DFT results

With SCAN, we obtain for Sc$_3$BiSe$_4$S$_2$ (P2$_1$/m, #11) (remark: doubtful: it includes the strain energy of another functional's geometry) a heat of formation of -1.53 eV atom⁻¹.
Calculations on Mn3Ni (I4/mmm) with DFT (PBEsol) (remark: doubtful) yield a heat of formation of -0.03 eV atom⁻¹.
With MS-PBEl, we obtain for K2UBr6 (Fm-3m) (remark: doubtful: it includes the strain energy of another functional's geometry) a heat of formation of -1.51 eV atom⁻¹.
With DFT-LDA, we obtain for BaAgP (P6$_3$/mmc, #194) (remark: doubtful: it includes the strain energy of another functional's geometry) a heat of formation of -0.78 eV atom⁻¹.
Calculations on HfTaNb4B8 (C2/m) with DFT (PBEsol) yield a heat of formation of -0.89 eV atom⁻¹.
Calculations on C$_{14}$N$_2$H$_6$SeS (P1, #1) with vdW-DF3-opt2 yield a heat of formation of 0.08 eV atom⁻¹.
Calculations on LuCuSrSe$_3$ (Cmcm, #63) with DFT (PBEsol) yield a heat of formation of -1.53 eV atom⁻¹.
Calculations on Al2Ga6TeS5Se2 (Cm) with r2SCAN+D3(BJ) (remark: doubtful: it includes the strain energy of another functional's geometry) yield a heat of formation of -0.74 eV atom⁻¹.
Calculations on Y$_2$PdGa (P4/mmm, #123) with N12 (remark: doubtful: it includes the strain energy of another functional's geometry) yield a heat of formation of -0.72 eV atom⁻¹.
Calculations on InGa2Al2P5 (I-4m2) with DFT (r2SCAN) yield a heat of formation of -0.57 eV atom⁻¹.
Calculations on Ni$_6$Cu$_2$SnPb$_{11}$ (Pm, #6) with rev-vdW-DF2 (remark: doubtful: it includes the strain energy of another functional's geometry) yield a heat of formation of 0.10 eV atom⁻¹.
Calculations on Co3GaIn3 (R-3m) with DFT (PBEsol) yield a heat of formation of 0.00 eV atom⁻¹.